Calculated properties

Compound, System, Functional, Remark, Result
gaseous Cr(CO)4(NCMe), name: (acetonitrile)tetracarbonylchromium, PBE0-D3(BJ)//ωB97X-D3(BJ), not checked against measurements; the double hybrid and the other functionals disagree; a ground state's spin is unsure, adiabatic ionisation potential (AIP) 6.68 eV
gaseous ZrCl2(hmds), name: (bis(trimethylsilyl)amido)dichlorozirconium, ωB97M-V//ωB97X-D3(BJ), not checked against measurements, AIE (cation rearranges) 5.63 eV
gaseous Mn2(CO)10, name: dimanganese decacarbonyl, PBE0-D3(BJ)//ωB97X-D3(BJ), the double hybrid and the other functionals disagree, adiabatic ionisation potential (AIP) 7.87 eV
gaseous SeCl(NiPr2), name: chloro(diisopropylamido)selenium, CCSD(T)//ωB97X-D3(BJ), not checked against measurements; the ion is at best metastable, adiabatic ionisation potential (AIP) 7.88 eV
gaseous Mo(CO)3(py), name: tricarbonyl(pyridine)molybdenum, ωB97M-V//ωB97X-D3(BJ), not checked against measurements, adiabatic ionisation potential (AIP) 6.55 eV
gaseous NbCl5(PH3), name: pentachloro(phosphine)niobium, CCSD(T)//ωB97X-D3(BJ), not checked against measurements; DFT may falsely share the charge between the ion's pieces, adiabatic ionization energy (cation is a weakly bound complex of fragments) 9.38 eV
gaseous Se(NEt2)(OH), name: (diethylamido)(hydroxo)selenium, ωB97M-V//ωB97X-D3(BJ), not checked against measurements; the ion is at best metastable, adiabatic ionisation potential (AIP) 7.57 eV
gaseous Co(CO)2(SMe2), name: dicarbonyl(dimethyl sulfide)cobalt, ωB97M-V//ωB97X-D3(BJ), not checked against measurements, adiabatic ionisation potential (AIP) 5.86 eV
gaseous OsO3F2, name: difluorotrioxoosmium, CCSD(T)//ωB97X-D3(BJ), not checked against measurements; spin-contaminated, adiabatic ionisation potential (AIP) 12.47 eV; EA (adiabatic) 3.76 eV
gaseous CrO2H(NMe2), name: (dimethylamido)hydridodioxochromium, PBE0-D3(BJ)//ωB97X-D3(BJ), not checked against measurements; the double hybrid and the other functionals disagree, AIE (cation rearranges) 6.56 eV; vertical electron affinity (VEA) 1.48 eV; EA (adiabatic) 2.10 eV; E(neutral) − E(anion) at the anion's equilibrium geometry 2.87 eV
gaseous SiF2(iPr-amd), "name: (N,N'-diisopropylacetamidinato)difluorosilicon", ωB97M-V//ωB97X-D3(BJ), not checked against measurements, adiabatic ionisation potential (AIP) 4.43 eV
gaseous Ti(CH2tBu)Cl3, name: trichloro(neopentyl)titanium, B2GP-PLYP-D3(BJ)//ωB97X-D3(BJ), not checked against measurements; the ion is at best metastable, adiabatic ionisation potential (AIP) 8.94 eV
gaseous Cr(NH2), name: amidochromium, ωB97M-V//ωB97X-D3(BJ), not checked against measurements, adiabatic ionisation potential (AIP) 6.92 eV